Simulation summary

| crystal | space group | case | method | remark | density of states within about 0.2 eV of the Fermi level [states/eV per atom] |
|---|---|---|---|---|---|
| (001)-oriented Au3Cd2 surface | No. 12 | 14.2 Å slab | PBE+D3 | doubtful: the k-mesh, or the interpolation on it, may be too coarse | 0.259 |